Calculations on cyclo[CCHCHCHCH]* + * → cyclo[CCCHCHCH]* + H* over Rh(100) with rev-vdW-DF2 (remark: not checked against measurements) yield a reaction energy (each species adsorbed separately) of 0.10 eV.